Computed values

1. Sr3Al4Ge2 in P-62m: r2SCAN volume 24.0 Å³ per atom
2. Pb<sub>3</sub>O(BO<sub>3</sub>)F in Pbcm, #57: r²SCAN+rVV10 electrons per atom (filled shells, O 2p) 4.9, band centre from the valence band top (filled shells, O 2p) -3.02 eV, electrons per atom (filled shells, F 2p) 5.6, band centre from the valence band top (filled shells, F 2p) -3.27 eV
3. Y<sub>3</sub>SnB in Pm-3m, #221: r2SCAN states at Fermi level with spin-orbit coupling 0.26 per eV per atom
4. Rb<sub>3</sub>Tl<sub>2</sub>NpSe<sub>6</sub> in C2/m, #12, Mössbauer hyperfine parameters of 237Np: r²SCAN+rVV10 isomer shift against NpAl2 (Np) -3 mm/s
5. CaPd<sub>6</sub>Bi<sub>4</sub> in P-6m2, #187: r2SCAN formation energy -0.34 eV per atom
6. YMgPd<sub>4</sub>Ga<sub>2</sub> in P4/mmm, #123: r2SCAN absorption of a small sphere in water (400 to 700 nm) 25 μm²/μm³, absorption of a small sphere in water (700 to 1350 nm) 7.5 μm²/μm³
7. La<sub>3</sub>Y<sub>2</sub>Rh<sub>2</sub> in C2/m, #12: r2SCAN nearest neighbours (Y–Rh) 2.82 Å, nearest neighbours (La–Rh) 2.91 Å
8. ThCoBi in F-43m, #216: r2SCAN mean electron effective mass 0.48 electron masses